First-principles data

monoclinic Ba<sub>3</sub>MoO<sub>6</sub> (C2/m, no. 12), -0.75% biaxial strain in the (001) plane; r²SCAN; average volume per atom: 16.8 Å^3/atom